| Formula | Space group | Theory | Remark | Calculated E_gap [eV] | observed |
|---|---|---|---|---|---|
| Ag2BeSiS4 | I-4, No. 82 | evGW0 | - | 3.77 | - |
| KNdO2 | R-3m | hybrid DFT (HSE06) | 4f levels left out | 5.15 | - |
| Hf6Rh7Al16 | Fm-3m, No. 225 | DFT-PBEsol | - | 0.00 | - |
| BaGa2SiSe6 | P1 | DD-RSH-CAM with spin-orbit coupling | - | 3.51 | BaGa2SiSe6 (trigonal, R3): band gap 2.88 eV |
| Li2CdCl4 | Imma, No. 74 | DFT (r2SCAN) | - | 4.39 | - |
| K2Pb2Te3 | Pnma, No. 62 | hybrid DFT (HSE06) | - | 1.58 | - |
| Ba4Nb2O9 | P321, No. 150 | DFT (r2SCAN) | - | 4.13 | - |
| Cd3Se2S | Cmc21, No. 36 | hybrid DFT (HSE06) | - | 1.78 | - |
| Cs2MgBr4 | I4/mmm, No. 139 | DFT (r2SCAN) | - | 4.49 | - |
| LiMoS2 | P-1, No. 2 | DD-r2SCANH with spin-orbit coupling | - | 1.56 | - |
| MgTeO4 | P21/c, No. 14 | r2SCANh | - | 3.23 | - |
| C2H6O2Se | C2/c, No. 15 | hybrid DFT (HSE06) | - | 6.17 | - |
| CaB2C2 | I4/mcm, No. 140 | an optimally tuned hybrid | - | 0.93 | - |
| RbBO2 | R-3c, No. 167 | hybrid DFT (HSE06) | - | 5.72 | - |
| Ag4Bi2O5 | Pnna | hybrid DFT (HSE06) | - | 2.94 | - |
| HfPt2Ag | Pmmn | DFT (r2SCAN) | - | 0.00 | - |